Cd2 Cu1 Ga1 S4 [I-4] was studied in PET-MAD-S 1.6 (machine-learned potential) (remark: without LO-TO splitting), where its highest phonon wavenumber at q = 0 (without LO–TO splitting) equals 333 cm⁻¹.

Within DFT-HSE06, CsRb2BiF6 [R3] is found to have a ΔEf of -2.70 eV atom⁻¹.

Within optB88-vdW, MgCdMo2N4 [P-3m1] is found to have a calculated band gap of 0.00 eV.

MgHg4SSeTe3 [Cm] was studied in HISS, where its calculated minimum direct band gap equals 0.587 eV and its mh* (harmonic average over directions) equals 0.321 m₀.